First-principles data

[revPBE] monoclinic InGaScAlO₆ (Cm, No. 8) (remark: doubtful): reciprocal of the direction-averaged inverse hole effective mass = 2.551 m0
[rev-vdW-DF2] monoclinic CdMg₃Te₄ (Pm, No. 6): reciprocal of the direction-averaged inverse hole effective mass = 0.415 m0
[DFT (PBEsol)] AlInB4N6 (Cm): reciprocal of the direction-averaged inverse hole effective mass = 1.181 m0
[r2SCAN meta-GGA] W2Se3S (Cm), sheet, 1 layer: reciprocal of the direction-averaged inverse hole effective mass = 0.425 m0
[r2SCAN meta-GGA] rhombohedral thallium(I) oxide (Tl₂O) (R3̄m, No. 166), two-dimensional structure, 2-layer stack: reciprocal of the direction-averaged inverse hole effective mass = 0.525 m0
[SCAN] CsCrAsPTe7 (P1) (remark: doubtful): reciprocal of the direction-averaged inverse hole effective mass = 0.614 m0
[DFT (PBE)] perovskite CaZrS3 (Pnma): reciprocal of the direction-averaged inverse hole effective mass = 0.371 m0
[r2SCAN meta-GGA] hexagonal In₂SeS (P6₃mc, No. 186): reciprocal of the direction-averaged inverse hole effective mass = 0.299 m0